Computed values

Compound	Symmetry	System	Method	Remark	IP [eV]	lab value
rhombohedral GeSb$_2$Se$_4$	R3m	2D slab, 1-layer slab	r2SCAN+rVV10	doubtful	5.82	-
rhombohedral ordered In$_{0.5}$Ga$_{0.5}$Se	R3m	2D slab, thickness of 2 layers	HSE06@PBE	doubtful	6.08	-
trigonal SnSSe	P3m1	2D slab, thickness of 3 layers	PBE+D3(BJ)	doubtful	6.27	-
orthorhombic TiO$_2$(010) slab	Pnma	5.7 Å thick layer	RPBE	-	7.68	TiO2 (anatase, I41/amd): ionisation energy = 7.3 eV (valence band maximum relative to vacuum)
C	-	Li$_{\mathrm{C}}$ defect in a sheet, 2.08% Li doping	HSE06	doubtful: the k-mesh, or the interpolation on it, may be too coarse	4.89	-
antifluorite Mg$_2$Pb(111) slab	-	15.9 Å thick layer	r2SCAN	-	3.33	-
Si$_3$N$_4$	-	(0001)-oriented slab, thickness ≈ 7 Å, As substituted for the outermost N	PW91	-	5.38	-
orthorhombic Rb$_2$Se$_3$(110) slab	Cmc2$_1$	18.7 Å thick layer	HSE06@PBE	-	4.53	-
GeSnO4	Cmmm	(010) surface, 6.6 Å film	LDA	-	8.02	-
CuPt-ordered InGaP2	R3m	(11-20) surface, 4.0 Å film	HSE06@PBE	-	5.93	-
Cd2STe	R3m	(11-20) surface, 6.7 Å film	PBE	-	5.54	-
orthorhombic PbF$_2$(001) slab	P2$_1$2$_1$2$_1$	4.0 Å thick layer	PBEsol	-	6.58	-
wurtzite CdSe(10$\bar{1}$0) slab	-	15.2 Å thick layer	PBE+D3(BJ)	-	5.71	CdSe (P63mc): ionisation energy = 6.65 eV
B1 CaTe(110) slab	-	11.1 Å thick layer	LAK	-	4.40	-
cubic InP(110) slab	F$\bar{4}$3m	22.9 Å thick layer	HSE06@PBE	-	5.56	ionisation energy = 5.69 eV (zincblende, (110) face, 300 K, photoemission)
NiBr$_2$	-	2D slab	HSE06	-	7.44	-
wurtzite AlN	P63mc	(11-20) surface, 9.4 Å film	HSE06@PBE	-	6.76	AlN (P63mc): ionisation energy = 9.5 eV (air-exposed epitaxial film, unchanged after sputter and anneal, synchrotron ARUPS)
hexagonal GeSb$_2$Te$_4$	R$\bar{3}$m	2D slab, thickness of 2 layers	r2SCAN	-	4.57	-
orthorhombic GaVS$_4$(110) slab	Cmcm	5.6 Å thick layer	PBEsol	-	4.69	-
rock-salt LiF(001) slab	-	17.6 Å thick layer	PBE+D3(BJ)	-	7.80	LiF (Fm-3m): ionisation energy = 12 eV (photoemission threshold, Eg + Ea)
rhombohedral CrCl$_3$	-	2D slab, 1-layer slab	HSE06	-	8.50	-
trigonal ordered In$_{0.5}$Al$_{0.5}$N(11$\bar{2}$0) slab	P3m1	6.7 Å thick layer	HSE06	-	6.09	-
trigonal ScInAlN$_3$(11$\bar{2}$0) slab	P3m1	9.4 Å thick layer	PBEsol	-	4.24	-
tetragonal Li$_2$PdH$_4$(101) slab	I4/mmm	3.7 Å thick layer	SCAN	-	5.89	-